Relaxed structures from a DFT study of the reaction AlClI2* → AlI2* + Cl* on Al/Co-terminated CoAl(110) precovered with 6.6 Cl per nm²

They can include metastable forms and reference structures, such as a clean host or a free molecule. Learned potentials proposed many of the starting structures, and made any amorphous part.

A slab (Al32Cl6Co32), relaxed in rev-vdW-DF2 with the first 32 atoms held:
70
Lattice="9.8332 0 0 -3.2777 9.2708 0 0 0 22.5" pbc="T T F"
Al 0 0 6
Co 2.458 0 6
Al 4.917 0 6
Co 7.375 0 6
Co -0.819 2.318 6
Al 1.639 2.318 6
Co 4.097 2.318 6
Al 6.555 2.318 6
Al -1.639 4.635 6
Co 0.819 4.635 6
Al 3.278 4.635 6
Co 5.736 4.635 6
Co -2.458 6.953 6
Al 0 6.953 6
Co 2.458 6.953 6
Al 4.917 6.953 6
Co 0.819 1.159 8.007
Al 3.278 1.159 8.007
Co 5.736 1.159 8.007
Al 8.194 1.159 8.007
Al 0 3.477 8.007
Co 2.458 3.477 8.007
Al 4.917 3.477 8.007
Co 7.375 3.477 8.007
Co -0.819 5.794 8.007
Al 1.639 5.794 8.007
Co 4.097 5.794 8.007
Al 6.555 5.794 8.007
Al -1.639 8.112 8.007
Co 0.819 8.112 8.007
Al 3.278 8.112 8.007
Co 5.736 8.112 8.007
Co 2.451 0 10.035
Al 4.918 0.005 10.01
Al 1.641 2.31 9.971
Co 4.104 2.315 10.021
Al 6.557 2.319 10.005
Co 9.01 2.313 9.998
Al -1.636 4.626 10
Co 0.836 4.632 10.009
Al 3.286 4.634 10.034
Co 5.734 4.635 10.035
Co -2.446 6.948 10.02
Al 0.008 6.958 9.979
Co 2.452 6.96 10.009
Al 4.918 6.952 9.998
Co 4.096 9.268 10.013
Al 6.556 9.261 10.05
Co 5.853 1.129 11.929
Co 2.439 3.372 11.907
Co 7.452 3.414 11.93
Co -0.801 5.837 11.867
Co 0.858 8.035 11.906
Co 0.873 1.238 11.951
Co 4.178 5.823 11.955
Co 5.741 7.993 11.987
Al 3.368 1.102 12.098
Al 8.272 1.109 12.087
Al -0.013 3.514 12.076
Al 4.882 3.492 12.137
Al 1.725 5.729 12.108
Al 6.631 5.74 12.109
Al 3.232 8.132 12.093
Al -1.688 8.144 12.153
Cl 1.68 2.286 13.838
Cl 5.001 1.787 13.932
Cl 0.165 5.232 13.917
Cl 4.558 7.196 13.859
Cl -0.163 8.438 13.95
Cl 6.856 4.368 13.985
